DFT results

Formula & System & Functional & Remark & Mean ICOHP of the intact back bonds to Mg before the modification (surface O bonded to 1 H of the added atoms) [eV] & Mean ICOHP of the intact back bonds to Mg after the modification (surface O bonded to 1 H of the added atoms) [eV] \\
\hline
initially bare MgO(100), after adsorbing 11.4 HBr per nm² & 1.41 nm² cell & r²SCAN+rVV10 & a rebuilt layer, which a real surface needn't reach; from a provisional projection & -1.45 & -1.14 \\